Computed values

Within rev-vdW-DF2, CF3C(O)CC(CF3)O adsorbed on Cu(111) is found to have a Bader charge on the adsorbate (net) of -1.10 e, an adsorption-induced work function change at a coverage of one adsorbate per 1.41 nm² of 0.56 eV and a highest adsorbate normal-mode frequency (harmonic approximation) of 1461 1/cm. Within PBEsol ΔSCF on r2SCAN+rVV10 geometries, a surface Ta atom (bonded to 5 N, and to I of the adsorbate; 0.6 Å below the adsorbate-free surface's top heavy atom; one of 2 alike) beside reacted SiH2I2 (split into H2ISi (on Ta) and I (on Ta)) on TaN(100) (cubic, clean, distorted) (coverage 0.65 per nm²) (remark: its lab check passed, but had no case like this; the thin slab distorts; the surface is metastable, as it has a lower form; the slab is probably too thin, so it may be 0.4 eV off; its calibration, in a metal, may not carry over; other products may be lower) is found to have a binding energy of the Ta 4f7/2 photoemission line (zero at the Fermi level, calibrated using one measured line) of 23.72 eV. Within r2SCAN-D4//PBE0-D3(BJ), the gas-phase reaction MoHCl3(thf)2 → MoCl2(thf)2 + HCl (thf: tetrahydrofuran) (remark: not checked against measurements) is found to have a ΔH_298K for the reaction of 128.1 kJ mol⁻¹. Within LAK on r2SCAN geometries, GaAs (F-43m) with Te on 6.25% of the As sites (1.4×10²¹ cm⁻³) (periodic array of neutral dopants, at the undoped r2SCAN lattice, no spin-orbit coupling) (remark: not checked against measurements) is found to have a scattering potential of the dopant for conduction electrons (product of cell volume and r.m.s. matrix element, wave vector change 1.11 Å⁻¹, 0.41 eV from the band edge) of 11 eV Å³. The reaction HfCl4 → HfCl3* + Cl* at a full inhibitor layer of N,N-dimethylaniline (bound by PhNMe2 → C8H10N* + ½ H2; 2.0 per nm²), less one molecule per cell, on bare W(110) (1.48 nm² cell) was studied in r2SCAN+rVV10 (remark: not checked against measurements), where its reaction energy to the adsorbed products, relative to the separated reactants equals -3.27 eV. Within LAK on r2SCAN geometries, an In atom (bonded to 6 O; to 5 O without the defect; 2.52 Å from the defect) at interstitial H (charge +1; as a hydroxyl; nearest metals In at 2.5 Å, In at 2.6 Å, In at 2.7 Å, In at 2.8 Å and In at 3.0 Å) in amorphous In2O3 (remark: such values missed their lab check, which had only other elements; a learned potential made the glass) is found to have an indium-115 quadrupolar coupling C_Q of 302 MHz. Within r2SCAN + a Boltzmann size-effect model, L12 ScIr3 (space group Pm-3m) ((110) top surface, current along [001], single crystal with fully diffuse surfaces) (remark: not checked against measurements; its bulk resistivity comes from a calculation that missed its lab check) is found to have an electrical resistivity as a 5 nm thin film at 295 K of 28.6 micro-ohm cm, an electrical resistivity as a 10 nm thin film at 295 K of 24.9 micro-ohm cm and an electrical resistivity as a 20 nm thin film at 295 K of 23.0 micro-ohm cm. CH₂F₂ bound to hydroxylated α-Al₂O₃(0001), areal density of bridging OH 15.3/nm² (coverage 0.73 per nm², intact) was studied in ωB97M-V//r2SCAN+rVV10 (remark: not checked against measurements), where its adsorption energy (negative if bound) equals -0.37 eV. Within scalar-relativistic Hartree-Fock, an isolated neutral Cd–Sn atom pair (lowest electronic state found, relative to the separate atoms) (remark: not checked against measurements) is found to have an interaction energy ΔE_int at 0.35 Å of 9072.7 eV, an interaction energy ΔE_int at 0.4 Å of 6287.0 eV, an interaction energy ΔE_int at 0.45 Å of 4564.5 eV, an interaction energy ΔE_int at 0.5 Å of 3408.1 eV, an interaction energy ΔE_int at 0.6 Å of 1947.2 eV and an interaction energy ΔE_int at 0.7 Å of 1126.6 eV. A full inhibitor layer of methoxytrimethylsilane (bound by SiMe3(OMe) → SiC4H11O* + ½ H2) on clean Mo(110) surface (1.54 nm² cell, 2.6 molecules per nm²) was studied in rev-vdW-DF2//r2SCAN+rVV10 (remark: r2SCAN+rVV10 missed its lab check on layers' densities and losses), where its reaction energy per molecule, averaged over the layer equals -1.05 eV and its reaction energy of re-inserting the least stable molecule into the layer equals -0.96 eV. Within harmonic transition-state theory on RPBE//rev-vdW-DF2, the formation of Mo(NH₃)Br* and Br* from Mo(NH₃)Br₂* on the Mo/N-terminated β-Mo₂N(001) slab is found to have a log10 of the forward rate coefficient in s⁻¹ at 200 °C of 6.6, a log10 of the forward rate coefficient in s⁻¹ at 300 °C of 7.7, a log10 of the forward rate coefficient in s⁻¹ at 400 °C of 8.5 and a 300 °C reverse rate constant per site at unit coverages, log10(k/s⁻¹) of 8.5. the gas-phase reaction SnEt4 + HF → SnEt3F + C2H6 was studied in CCSD(T)//PBE0-D3(BJ) (remark: not checked against measurements), where its ΔH_298K for the reaction equals -95.1 kJ mol⁻¹.